Calculated properties

We ran r²SCAN+U on Sr2La2CoFeO8 (space group Pm) and found that its density is 6.18 g/cm³ and its energy relative to the most stable decomposition products is 20 meV atom⁻¹.
When La4Ru (space group Pnma) is calculated with r²SCAN+rVV10, the density is 6.89 g/cm³, the energy relative to the most stable decomposition products is 74 meV atom⁻¹, the E_coh per atom is 4.86 eV per atom and the density of states at the Fermi level is 0.84 per eV per atom.
We ran DFT (r2SCAN) on cubic barium zirconate and found that its density is 6.17 g/cm³, its energy relative to the most stable decomposition products is -52 meV atom⁻¹ and its E_coh per atom is 6.83 eV per atom. When it is measured, the density is 6.26 g/cm³ (pycnometry).
When Al3Ba3N5 (space group P-1) is calculated with DFT (r2SCAN), the density is 5.25 g/cm³, the energy relative to the most stable decomposition products is 42 meV atom⁻¹ and the E_coh per atom is 4.89 eV per atom.
We ran DFT (r2SCAN) on O9Ru2Sr4 (space group P321) and found that its density is 5.30 g/cm³, its energy relative to the most stable decomposition products is -50 meV atom⁻¹ and its E_coh per atom is 5.34 eV per atom.
When niobium (Nb) (nonmagnetic calculation) is calculated with r²SCAN+D4, the density is 8.61 g/cm³ and the density of states at the Fermi level is 1.409 per eV per atom. Measurements on Nb (Im-3m) find a density of 8.6 g/cm³ (wire).
When tetradymite-type Bi2Te2Se (space group R-3m) is calculated with rev-vdW-DF2, the density is 7.59 g/cm³ and the energy relative to the most stable decomposition products is -10 meV atom⁻¹. Experimentally, it has a density of 7.5 g/cm³ (kawazulite).
We ran DFT (r2SCAN) on β-silicon triboride and found that its density is 2.47 g/cm³, its energy relative to the most stable decomposition products is -43 meV atom⁻¹ and its E_coh per atom is 5.85 eV per atom. Measurements on it find a density of 2.52 g/cm³ (orthorhombic).
When LiGeSbSe3 (space group P3m1) is calculated with r²SCAN+rVV10, the density is 5.32 g/cm³, the energy relative to the most stable decomposition products is 47 meV atom⁻¹ and the E_coh per atom is 3.29 eV per atom.
We ran DFT (PBEsol) on TlAuO2 (space group R-3m) and found that its density is 11.10 g/cm³, its energy relative to the most stable decomposition products is 81 meV atom⁻¹ and its density of states at the Fermi level is 0.39 per eV per atom.
When LiBeBO3 (space group P21/c) is calculated with r²SCAN+rVV10, the density is 2.56 g/cm³, the energy relative to the most stable decomposition products is 29 meV atom⁻¹ and the E_coh per atom is 6.11 eV per atom.
We ran r²SCAN+rVV10 on Al3BaCu2 (space group P6/mmm) and found that its density is 5.04 g/cm³, its energy relative to the most stable decomposition products is 97 meV atom⁻¹, its E_coh per atom is 3.86 eV per atom and its density of states at the Fermi level is 0.33 per eV per atom.
We ran DFT (r2SCAN) on HoVO4 (space group I41/amd) and found that its density is 5.91 g/cm³ and its energy relative to the most stable decomposition products is -196 meV atom⁻¹.
When ordered Hg0.75Cd0.25Se (space group Pmn21) is calculated with DFT (r2SCAN), the density is 7.27 g/cm³, the energy relative to the most stable decomposition products is 11 meV atom⁻¹, the E_coh per atom is 1.95 eV per atom and the density of states at the Fermi level is 0.00 per eV per atom.
When NSnZr2 (space group P63/mmc) is calculated with DFT (r2SCAN), the density is 7.56 g/cm³, the energy relative to the most stable decomposition products is 53 meV atom⁻¹, the E_coh per atom is 6.06 eV per atom and the density of states at the Fermi level is 0.42 per eV per atom.
When BiO4Sr2 (space group Pbam) is calculated with DFT (r2SCAN), the density is 6.57 g/cm³, the energy relative to the most stable decomposition products is 41 meV atom⁻¹, the E_coh per atom is 4.72 eV per atom and the density of states at the Fermi level is 0.29 per eV per atom.